DFT results

Crystal & Case & Theory & Remark & Result \\
\hline
α-cristobalite SiO2(101) with a single-silanol density of 4.9 nm⁻² & band of the C-C stretch of CH bonded to two C and Hf (mixed with the bend of CH bonded to two C and Hf; the 2nd highest in wavenumber of 3 such; 6 modes per cell) at the reacting site after the step O-H* + Hf(MeCp)2Me(OMe) → O-Hf(MeCp)2(OMe)* + CH4, simulation cell of 1.6 nm² & GGA-PBEsol & such values missed their lab check in r2SCAN+rVV10; the product may have lower forms & intensity-weighted mean harmonic frequency 1383 cm^-1 \\
silicon & (C(Si) + N(i)) complex, charge 0, C1 symmetry, local vibrational mode: the 3rd highest of 5, mainly a stretch of Si-C & RPBE at r2SCAN's lattice & - & harmonic vibrational frequency (64-site supercell, single k-point) 658 cm^-1 \\
hydroxylated monoclinic HfO2(-111), with 2.3 terminal OH and 2.3 bridging OH per nm² & band of the bend of OH bonded to two Hf (the highest in wavenumber of 3 such; one mode per cell) at the reacting site after the step O-H* + MoO2Cl2 → O-MoO2Cl* + HCl, 1.3 nm² cell & GGA-PBEsol & such values missed their lab check in r2SCAN+rVV10; the product may have lower forms & harmonic vibrational wavenumber ν̃ 1094 cm^-1 \\
gallium nitride & (Fe(Ga) + H(i)) complex, charge 0, Cs symmetry, local vibrational mode: the 3rd highest of 4, a bend or wag of H across its bond to N & HSE06 at r2SCAN's lattice & - & ω_harm 853 cm^-1 \\
β-Si3N4(0001) (NH2: 6.0 nm⁻², NH: 6.0 nm⁻²) & band of the twist of NH2 bonded to two Si (mixed with the Mo-N stretch of N bonded to Mo and Si; one mode per cell) at the reacting site before the step N-MoF5* + NH3 → N-MoF4(NH2)* + HF (earlier: MoF6 binds at N-H and loses F as HF; one surface proton had also moved), simulation cell of 1.5 nm² & rev-vdW-DF2 & such values missed their lab check in r2SCAN+rVV10 & harmonic vibrational wavenumber ν̃ 1122 cm^-1 \\
hydroxylated α-Al2O3(0001) surface with 15.3 bridging OH groups per nm² & band of the antisymmetric C-H stretch of CH3 bonded to Si (6 modes per cell) at the reacting site after the step O-H* + SiMe3Cl → O-SiMe3* + HCl, simulation cell of 1.4 nm² & GGA-PBEsol & such values missed their lab check in r2SCAN+rVV10; the product may have lower forms & intensity-weighted mean harmonic frequency 3026 cm^-1 \\